DFT results

We ran r²SCAN on Ga substituting for Ti in TiO2-II (Pbcn) (25% Ga) and found that its total spin magnetic moment of the cell is 1 μB and its maximum site-projected spin moment is 0.415 μB.
We ran r²SCAN on a substitutional Hf impurity at the Sn site (HfSn) in Ba<sub>2</sub>O<sub>6</sub>SnTi (Fm-3m) (1-in-4 replacement) (remark: doubtful) and found that its substitutional energy is -6.20 eV.
We ran PBE on the (11-20) surface of Li2Zn (R3m) (7.1 Å film) and found that its work function is 3.03 eV.
We ran LDA on a neutral missing W atom (VW) in MoNbS<sub>8</sub>W<sub>2</sub> (P-6m2) (36 atoms/cell) and found that its density of states N(E) averaged over approximately E<sub>F</sub> ± 0.4 eV is 0.248 states/eV per atom.
When a substitutional Nb impurity at the W site (NbW) (site 2 of 2) in ordered W<sub>0.5</sub>Mo<sub>0.5</sub>Si<sub>2</sub> (P2) (1-in-6 replacement) is calculated with MACE-MPA-0 (machine-learned potential), the substitutional energy is -0.77 eV.
When BiSb<sub>3</sub>Te<sub>6</sub> (Cm) is calculated with PBE+D3(BJ) (remark: doubtful), the density of states N(E) averaged over approximately E<sub>F</sub> ± 0.2 eV is 0.053 states/eV per atom.
We ran PBEsol on IrO<sub>4</sub>W (Cmmm) and found that its wavenumber of the lowest-lying optical phonon at the Brillouin zone centre (negative if imaginary) is 114.0 cm-1.
When a substitutional Se impurity at the Cl site (SeCl) in beta-zirconium nitride chloride (1-in-8 replacement) is calculated with PBE+D3(BJ), the a-axis lattice constant is 3.602 Å, the lattice parameter c is 27.71 Å, the mean dopant–neighbour distance over the 6 closest atoms is 2.999 Å and the ΔV<sub>atom</sub>/V<sub>atom</sub> is 0.699 %.